Calculations on SrCdS₂O₈ (Amm2, orthorhombic) with LDA (remark: doubtful) yield a direction-averaged hole mass m_h (harmonic mean) of 3.666 mₑ. With PW91, we obtain for pyrargyrite Ag₃SbS₃ (at 1.5 GPa) a direction-averaged hole mass m_h (harmonic mean) of 0.478 mₑ.